DFT results

At the HSE06+D3 level, SbNS<sub>2</sub>Cl<sub>6</sub> in #71 (at 8 GPa) shows a maximum first-shell bond length around antimony of 2.351 angstrom and a volumetric change of -26.32 %. According to r2SCAN, Al<sub>8</sub>PAs<sub>3</sub>Sb<sub>4</sub> in #5 (-0.75% uniaxial strain along [010]) has a maximum first-shell bond length around antimony of 2.673 angstrom and a mean transverse strain ε<sub>trans</sub> of 0.248 %. At the r2SCAN level, In<sub>6</sub>NSb<sub>2</sub>PAs<sub>2</sub> in #8 (+2.4% biaxial strain in the (001) plane) shows a maximum first-shell bond length around antimony of 2.962 angstrom and a strain perpendicular to the (001) plane of -2.519 %. According to HSE06, B<sub>8</sub>P<sub>6</sub>SbAs in #38 (-3.6% uniaxial strain along [001]) has a maximum first-shell bond length around antimony of 2.170 angstrom and a mean transverse strain ε<sub>trans</sub> of 0.757 %. According to r2SCAN+D3(BJ), SbSe in #44 (-1.5% biaxial strain in the (010) plane) has a maximum first-shell bond length around antimony of 3.064 angstrom and a strain perpendicular to the (010) plane of 0.248 %. According to r2SCAN, BiZnMgSbN<sub>4</sub> in #7 (-1% biaxial strain in the (001) plane) has a maximum first-shell bond length around antimony of 2.031 angstrom and a strain perpendicular to the (001) plane of 1.583 %. At the PBEsol level, In4NSb3 in I222 shows a maximum first-shell bond length around antimony of 3.333 angstrom. According to HSE06, AgSbSe in #62 (-1.6% uniaxial strain along [001]) has a maximum first-shell bond length around antimony of 2.886 angstrom. According to r2SCAN, RhSb<sub>2</sub> in #14 (+2.4% uniaxial strain along [100]) has a maximum first-shell bond length around antimony of 2.894 angstrom and a mean transverse strain ε<sub>trans</sub> of -0.647 %. According to HSE06, CaAgSb in Pnma (+1% biaxial strain in the (001) plane) has a maximum first-shell bond length around antimony of 3.321 angstrom and a strain perpendicular to the (001) plane of -0.830 %. According to r2SCAN, SbAl<sub>4</sub>PAs<sub>4</sub> in #44 (at 2 GPa) has a maximum first-shell bond length around antimony of 2.785 angstrom and a volumetric change of -2.791 %. At the r2SCAN level, Bi<sub>3</sub>SbS<sub>3</sub> in #11 (-2% biaxial strain in the (100) plane) shows a maximum first-shell bond length around antimony of 3.365 angstrom and a strain perpendicular to the (100) plane of 1.644 %.